Simulation summary

the ligand-exchange equilibrium [Si(OH)4] + HF ⇌ [SiF(OH)3] + H2O in water was studied in PBE0-D3(BJ)/SMD//B3LYP-D4 with no outer waters (remark: not checked against measurements, and ωB97M-V/SMD's mean absolute error on binding constants is 8.1 log units), where its base-10 logarithm of the equilibrium constant at 25 °C equals 6.3.
Within ωB97M-V//r²SCAN+rVV10 with a CCSD(T) cluster correction, the etch step (*O)2(*S)SiF + HF(g) + HF(g) → (*O)(*S)SiF2 + *OH + HF(g) (HF breaking the Si-O back bond, with a second HF as the proton's relay; S in place of one of the site's O neighbours) on hydroxylated α-cristobalite SiO2(101) surface with a single-silanol density of 4.9 OH/nm² (1.63 nm² slab cell) (remark: not checked against measurements) is found to have a ΔEco-ads of the two molecules prior to reaction (negative means binding) of -1.16 eV, a reaction energy from the separated reactants to the separated products of 0.21 eV and a reaction energy before product desorption, relative to the separated reactants of -0.34 eV.
An O atom (bonded to 2 In, 1 Ga and 1 Zn at 1.88 to 2.26 Å) in InGaZnO4 in a low-density amorphous state at 5.53 g/cm³ (quenched, defect-free, sample ID 5) was studied in HSE06 on r²SCAN geometries (remark: such values missed their lab check; a learned potential made the glass; the sign means little, as η is near 1), where its ¹⁷O quadrupole coupling C_Q (eQV_zz/h) equals -3.07 MHz.
Within DFT-r2SCAN, Ag at the [1-10] Σ19 (116) symmetric tilt grain boundary in bcc Mo (replacing molybdenum 3.1 Å from the grain-boundary plane, one solute atom for every 0.61 nm²) (remark: this method missed its lab check) is found to have a solute segregation energy, referenced to a substitutional site in bulk Mo (negative values favour segregation) of -0.85 eV.
The [001]-oriented step edge on the (110) face of molybdenum silicide (MoSi2) (C11b structure, unreconstructed, one layer high, from the vicinal (530) surface with terraces 9.0 Å wide) was studied in r²SCAN+rVV10 on rescaled PBEsol geometries (remark: this method missed its lab check), where its energy to form one repeat length of step edge equals 1274 meV and its step formation energy β per unit length equals 163.0 meV/Å.
Br_O in α-SnO (P4/nmm, No. 129) was studied in DD-RSH-CAM, where its r_min(Br–Sn), charge state q = +1 equals 2.73 Å and its bromine displacement from the lattice site in the +1 charge state equals 0.21 Å.
Within DFT-r2SCAN, hcp Ru(10-10) with 7.6 C atoms per nm², deposited at random and annealed (mean of 2 samples, cut with its top layer 0.78 Å above the next, 92 Å² surface cell) (remark: not checked against measurements) is found to have a fraction of reflected electrons with conserved in-plane wavevector of 0.37 and an interband share of electron reflection of 0.59.
Within rev-vdW-DF2, the elementary step H2O* + Cl* → HCl* + OH* on Rh(211) (remark: this method missed its lab check; freeing the products takes more than this barrier; a reactant or product has no intact minimum) is found to have an activation barrier with respect to the separately adsorbed reactants of 1.23 eV.
Within DFT-HSE06, W_Hf in ferroelectric orthorhombic HfO2 (lowest-energy configuration for each charge state) (remark: the supercell may bias an open shell's anisotropy; not checked against measurements) is found to have a strain derivative of the formation energy in charge state 0 under tensile biaxial strain in the (001) plane of 51 meV/% and a ∂E_form/∂ε for [100] uniaxial loading with free lateral relaxation, tensile strain positive, charge 0 of 22 meV/%.
CH3N(C)CH3/W(110) was studied in rev-vdW-DF2 (remark: this method missed its lab check), where its E_f [CH4(g)/NH3(g)/H2(g) reference] equals 1.65 eV.
adsorbed Pt cluster of size n = 3 on Cu(100) (adsorbed without reacting with the surface) was studied in RPBE (remark: the same calculation in r2SCAN+rVV10 missed its lab check), where its energy of the heaped or upright form less the flat-lying form equals 1.73 eV.
Within r²SCAN ΔSCF on r²SCAN+rVV10 geometries, a surface Al atom (bonded to F and 4 O, and to Cl of the adsorbate; 1.7 Å below the adsorbate-free surface's top heavy atom) beside intact adsorbed AlCl3 on amorphous Al2O3 with 7.2 F per nm² (coverage 0.90 per nm²) (remark: its lab check passed, but had no case like this; one small patch, and a learned potential made the glass; the surface is metastable, as it has a lower form; its calibration, in a metal, may not carry over; a bond of the surface opens) is found to have an Al 2p3/2 binding energy (referenced to the vacuum level of the adsorbate-free surface, calibrated to one measured line) of 81.82 eV.
Within rev-vdW-DF2, the TiI4(a) → TiI3(a) + I(a) step on the C49-TiSi2(021) slab terminated by Si (bulk cell with a < c < b) (remark: this method puts whole depositions too far uphill; the surface itself rearranges) is found to have a reaction energy E_rxn, non-interacting separate adsorbates of -0.66 eV.
dissociative electron ionization of gaseous (LiF)2 to LiF⁺, neutral LiF and 2 electrons was studied in B2GP-PLYP-D3(BJ)//ωB97X-D3(BJ) (remark: not checked against measurements), where its thermochemical onset at 0 K equals 13.62 eV.
Within ωB97M-V/C-PCM//B3LYP-D4, Si–H bond cleavage in the silicon cluster model SiH(SiH3)2-H by OH⁻ in aqueous solution (associative pathway, 4 additional explicit waters, etchant concentration 1 mol/L) (remark: this method missed its lab check; in ωB97M-V/SMD it lies below a neighboring minimum, so is no barrier from that side) is found to have a ΔG(separated reactants → H-transfer TS3) at 25 °C of 55.1 kJ mol⁻¹.
layered hexagonal (held flat) Al0.75Sc0.25N with Ca on 2.08% of the cation sites and Hf on 2.08% of the cation sites (stress-free, one quasi-random Al34Sc12HfCaN48 cell) was studied in r²SCAN+rVV10, where its Bader charge of Al (average) equals 2.51 e, its Bader charge of Sc (average) equals 1.88 e, its Bader charge of Ca (average) equals 1.38 e, its Bader charge of Hf (average) equals 2.37 e and its Bader charge of N (average) equals -2.33 e.